1. the reaction W(CH3)6(g) + 3 HCHO(g) → W(s) + 3 CO(g) + 6 CH4(g): optB88-vdW//rev-vdW-DF2 (remark: this method missed its lab check, putting depositions too far uphill) electronic energy change of the reaction, ΔE -5.90 eV, reaction free energy at 200 °C with each gas at 1 bar -9.04 eV, reaction free energy at 300 °C with each gas at 1 bar -9.67 eV, reaction free energy at 400 °C with each gas at 1 bar -10.28 eV